Calculated properties

Compound  Symmetry  System  Theory  Work function φ [eV]
TbSnGe  Cmcm  (010) surface  r2SCAN meta-GGA  4.26